DFT results

LDA on r2SCAN geometries predicts that slip by 1/3[-1-123] on (11-22) in BN (P63mc) (between atomic planes 0.82 Å apart) (remark: not checked against measurements) has an unstable SFE with both in-plane and out-of-plane relaxation of 6882 mJ/m². PBEsol on r2SCAN geometries gives slip by 1/3[2-1-10] on the (0001) plane in carborundum (P63mc) (4H polytype, in the shuffle set, under 2% compressive biaxial strain in the plane) (remark: not checked against measurements) an unstable SFE with both in-plane and out-of-plane relaxation of 3518 mJ/m². r2SCAN meta-GGA gives [010](-201) slip in gallia (C2/m) (between atomic planes 1.07 Å apart, axes b < c < a) (remark: not checked against measurements) an unstable SFE with both in-plane and out-of-plane relaxation of 761 mJ/m² and a normalised shear displacement at the peak of the γ-line, relaxed laterally and along the normal of 0.39. PBEsol on r2SCAN geometries gives [001](010) slip in elemental tin (I41/amd) (remark: not checked against measurements) an unstable stacking fault energy γ_usf with relaxation only normal to the slip plane of 227 mJ/m². LDA on r2SCAN geometries gives slip by 1/6[11-2] on the (111) plane in gold (Fm-3m) (remark: not checked against measurements) an unstable stacking fault energy γ_usf with relaxation only normal to the slip plane of 92.7 mJ/m² and a γ-surface energy at the full slip vector, atoms relaxed only perpendicular to the slip plane of 32.0 mJ/m². PBEsol on r2SCAN geometries predicts that slip by 1/2[1-10] on the (111) plane in cobalt disilicide (Fm-3m) (between atomic planes 1.53 Å apart) (remark: not checked against measurements) has an unstable SFE with both in-plane and out-of-plane relaxation of 1419 mJ/m². RPBE on r2SCAN geometries gives slip by 1/2[1-10] on the (111) plane in scandium trialuminide (Pm-3m) (between atomic planes 2.36 Å apart) (remark: not checked against measurements) an unstable stacking fault energy γ_usf with relaxation only normal to the slip plane of 847 mJ/m² and a γ-surface energy at the full slip vector, atoms relaxed only perpendicular to the slip plane of 485 mJ/m². r2SCAN meta-GGA predicts that slip by 1/6[11-2] on the (111) plane in indium(III) arsenide (F-43m) (in the glide set) (remark: not checked against measurements) has an unstable stacking fault energy γ_usf with relaxation only normal to the slip plane of 1044 mJ/m², a u_max/u_slip on the γ-line, with relaxation only perpendicular to the slip plane of 0.5, a peak restoring shear stress from the GSFE curve, normal-only relaxation of 13.57 GPa and a γ-surface energy at the full slip vector, atoms relaxed only perpendicular to the slip plane of 33.9 mJ/m². PBEsol on r2SCAN geometries gives [100](001) slip in dinickel silicide (Pnma) (between atomic planes 0.64 Å apart, axes b < a < c) (remark: not checked against measurements) an unstable stacking fault energy γ_usf with relaxation only normal to the slip plane of 1520 mJ/m². PBEsol on r2SCAN geometries predicts that slip by 1/3[1-100] on the (0001) plane in aluminium nitride (P63mc) (in the glide set, with 2×10²⁰ free electrons per cm³) (remark: not checked against measurements) has an unstable stacking fault energy γ_usf with relaxation only normal to the slip plane of 2325 mJ/m² and a γ-surface energy at the full slip vector, atoms relaxed only perpendicular to the slip plane of 157 mJ/m². PBEsol on r2SCAN geometries gives slip by [100] on (010) in TiSi2 (Cmcm) (between atomic planes 1.58 Å apart, axes a < c < b) (remark: not checked against measurements; the true top may lie between two points) an unstable stacking fault energy γ_usf with relaxation only normal to the slip plane of 2264 mJ/m². PBEsol on r2SCAN geometries predicts that slip by 1/3[-1-123] on the (11-22) plane in gallium(III) arsenide (P63mc) (between atomic planes 1.28 Å apart) (remark: not checked against measurements) has an unstable SFE with both in-plane and out-of-plane relaxation of 1598 mJ/m². LDA on r2SCAN geometries gives slip by 1/6[11-2] on the (111) plane in boron monoarsenide (F-43m) (in the glide set, under 2% compressive biaxial strain in the plane) (remark: not checked against measurements) an unstable stacking fault energy γ_usf with relaxation only normal to the slip plane of 2623 mJ/m² and a γ-surface energy at the full slip vector, atoms relaxed only perpendicular to the slip plane of -18.4 mJ/m². RPBE on r2SCAN geometries gives slip by 1/3[-12-10] on (10-10) in Zr (P63/mmc) (under 2% tensile biaxial strain in the plane) (remark: not checked against measurements) an unstable stacking fault energy γ_usf with relaxation only normal to the slip plane of 311 mJ/m². PBEsol on r2SCAN geometries gives slip by 1/3[2-1-10] on (01-10) in MoC (P-6m2) (remark: not checked against measurements) an unstable stacking fault energy γ_usf with relaxation only normal to the slip plane of 4135 mJ/m². RPBE on r2SCAN geometries predicts that slip by 1/3[-1-123] on the (11-22) plane in yttrium (P63/mmc) (remark: not checked against measurements) has an unstable SFE with both in-plane and out-of-plane relaxation of 532 mJ/m². r2SCAN meta-GGA predicts that [100](010) slip in titanium trialuminide (I4/mmm) (between atomic planes 1.91 Å apart) (remark: not checked against measurements; this method probably overstates the magnetism) has an unstable stacking fault energy γ_usf with relaxation only normal to the slip plane of 2317 mJ/m², a u_max/u_slip on the γ-line, with relaxation only perpendicular to the slip plane of 0.5 and a peak restoring shear stress from the GSFE curve, normal-only relaxation of 22.40 GPa. r2SCAN meta-GGA gives slip by 1/2[1-10] on the (111) plane in zinc(II) sulfide (F-43m) (in the shuffle set, under 2% compressive biaxial strain in the plane) (remark: not checked against measurements) an unstable SFE with both in-plane and out-of-plane relaxation of 818 mJ/m² and a normalised shear displacement at the peak of the γ-line, relaxed laterally and along the normal of 0.5. HSE06 on r2SCAN geometries gives slip by 1/2[1-10] on (111) in BP (F-43m) (in the glide set) (remark: not checked against measurements) an unstable SFE with both in-plane and out-of-plane relaxation of 3059 mJ/m². PBEsol on r2SCAN geometries predicts that slip by 1/3[-12-10] on the (10-10) plane in germanium (P63/mmc) (between atomic planes 1.15 Å apart, between its closer planes) (remark: not checked against measurements) has an unstable SFE with both in-plane and out-of-plane relaxation of 1691 mJ/m². PBEsol on r2SCAN geometries gives slip by 1/6[11-2] on the (111) plane in ruthenium metal (Fm-3m) (under 3% tensile strain along the plane's normal, counting the work against that constant stress) (remark: not checked against measurements) an unstable stacking fault energy γ_usf with relaxation only normal to the slip plane of 511 mJ/m² and a γ-surface energy at the full slip vector, atoms relaxed only perpendicular to the slip plane of -408 mJ/m². r2SCAN meta-GGA gives [001](110) slip in NiGa (Pm-3m) (remark: not checked against measurements) an unstable stacking fault energy γ_usf with relaxation only normal to the slip plane of 779 mJ/m², a u_max/u_slip on the γ-line, with relaxation only perpendicular to the slip plane of 0.5 and a peak restoring shear stress from the GSFE curve, normal-only relaxation of 9.37 GPa. LDA on r2SCAN geometries gives [1-10](001) slip in tantalum monophosphide (I41md) (between atomic planes 1.90 Å apart) (remark: not checked against measurements) an unstable stacking fault energy γ_usf with relaxation only normal to the slip plane of 1962 mJ/m². r2SCAN meta-GGA predicts that [001](010) slip in nickel monosilicide (Pnma) (between atomic planes 1.67 Å apart, axes b < a < c) (remark: not checked against measurements) has an unstable stacking fault energy γ_usf with relaxation only normal to the slip plane of 1927 mJ/m², a u_max/u_slip on the γ-line, with relaxation only perpendicular to the slip plane of 0.29 and a peak restoring shear stress from the GSFE curve, normal-only relaxation of 21.69 GPa.